Simulation summary

orthorhombic ZrSc (space group Cmcm) was studied in r2SCAN, where its volume equals 24 Å³ per atom. Within r2SCAN, orthorhombic NiY4Ge8 (space group Pmm2) is found to have an interband ε2 (3 eV) of 13 and an interband ε2 (5 eV) of 10. Ti5NbGa4 (space group P4/mmm) was studied in r2SCAN, where its width of hyperbolic range equals 0.00 eV and its mean interband ε2 from 800 to 2500 nm equals 41. Within r2SCAN, tetragonal Ir4CaB4 (space group P42/nmc) is found to have a volume of 12 Å³ per atom. monoclinic Fe12Gd2P7 (space group Pm) was studied in r2SCAN, where its magnetisation equals 0.40 T and its spin polarisation at Fermi level equals 18 %. Within r2SCAN shifted to the HSE06 gap, rhombohedral U3SrBa2N8 (space group R3m) is found to have a refractive index at 589 nm (across c) of 2.95 and a refractive index at 589 nm (along c) of 2.48. Within r2SCAN, orthorhombic SnZn2GeN4 (space group Pmn21) is found to have a bulk over shear modulus of 2.00, a longitudinal sound speed of 6.65 km/s, a transverse sound speed of 3.65 km/s, a mean sound speed of 4.06 km/s, a Debye temperature of 524 K and a minimum lattice thermal conductivity of 1.5 W/(m K). Within r2SCAN, trigonal PtMnCdO6 (space group P-31c) is found to have a magnetisation of 0.11 T and a spin polarisation at Fermi level of 98 %. Pd3S2 (space group R32) was studied in r2SCAN, where its interband ε2 (0.5 eV) equals 23, its interband ε2 (0.75 eV) equals 44, its interband ε2 (1 eV) equals 63, its interband ε2 (1.25 eV) equals 36, its interband ε2 (1.5 eV) equals 23 and its interband ε2 (2 eV) equals 16. Within r2SCAN+U, LaAlNpO6 (space group P-31c) is found to have a sizes of spin moments (with spin-orbit coupling, Np) of 0.98 μB and a net spin moment (with spin-orbit coupling) of 0.94 μB per formula unit. rhombohedral Sr3WO6 (tristrontium tungstate) (space group R-3) was studied in r2SCAN, where its bulk modulus equals 103 GPa. Within r2SCAN, tetragonal Ga7AgSr2 (space group P-4m2) is found to have an absorption of a small sphere in water (400 to 700 nm) of 12 μm²/μm³ and an absorption of a small sphere in water (700 to 1350 nm) of 6.0 μm²/μm³. Within r2SCAN, orthorhombic Al9Ru2Y3 (space group Immm) is found to have a formation energy of -0.6 eV per atom. monoclinic SbTeSe (space group C2/m) was studied in r2SCAN+rVV10, where its permittivity at 633 nm (ε1) equals 27 and its permittivity at 633 nm (ε2) equals 12. Within r2SCAN, Ca2Pd2Sn (space group C2/c) is found to have an interband ε2 (0.5 eV) of 53, an interband ε2 (0.75 eV) of 25, an interband ε2 (1 eV) of 24, an interband ε2 (1.25 eV) of 22, an interband ε2 (1.5 eV) of 21 and an interband ε2 (2 eV) of 15. Fr4Ca3Cl10 (space group I4/mmm) was studied in r2SCAN+rVV10 shifted to the HSE06 gap, where its refractive index at long wavelengths equals 1.67, its electronic permittivity equals 2.79, its refractive index at 589 nm equals 1.69, its birefringence at long wavelengths equals 0.003, its birefringence at 589 nm equals 0.003 and its Abbe number equals 48. Within r2SCAN, CaNiPaS4 (space group P21/m) is found to have a states at Fermi level with spin-orbit coupling of 0.24 per eV per atom. orthorhombic RhNi2Nb (space group Pmmn) was studied in r2SCAN, where its elastic constant (C11) equals 416 GPa, its elastic constant (C12) equals 169 GPa, its elastic constant (C13) equals 160 GPa, its elastic constant (C22) equals 383 GPa, its elastic constant (C23) equals 178 GPa and its elastic constant (C33) equals 371 GPa. orthorhombic Al3Zn3Zr2 (space group Pmmm) was studied in r2SCAN, where its states at the Fermi level per eV per atom of its element (Zr 4d) equals 0.69, its states at the Fermi level per eV per atom of its element (Zn 3d) equals 0.012 and its states at the Fermi level per eV per atom of its element (Al 3p) equals 0.16. orthorhombic NaKCs2S2 (space group Ibam) was studied in r2SCAN+SOC, where its r2SCAN gap with the coupling equals 3.10 eV. Within r2SCAN+rVV10, monoclinic CeCs3Sb2Te6 (space group C2/m) is found to have a formation energy of -1.0 eV per atom. tetragonal Au8Pd3Mn4 (space group P4/mmm) was studied in r2SCAN, where its states at Fermi level with spin-orbit coupling equals 0.32 per eV per atom. Sr2YbSbO6 (space group P21/c) was studied in r2SCAN, where its quadrupole coupling size (Sb) equals 10.0 MHz and its highest NQR line (Sb) equals 2.66 MHz. tetragonal Ni6MnAs (space group P4/mmm) was studied in r2SCAN, where its colour CIELAB (L*) equals 84, its colour CIELAB (a*) equals -3, its colour CIELAB (b*) equals 6 and its colour CIELAB (C*) equals 7.